Within WC, AgCuHgGeSe4 in Ama2 (+2.4% strain applied along the [100] axis) is found to have a DOS near EF (about ±0.4 eV) of 0.429 states/eV per atom.
Within vdW-DF-cx, the Mo-Rh-Co-Ir compound Mo4Rh8Co3Ir in Cm is found to have a DOS near EF (about ±0.4 eV) of 0.871 states/eV per atom, an electron spin polarization in an energy window around EF of 0.10 % and a largest atomic spin magnetic moment of 0.723 Bohr magnetons.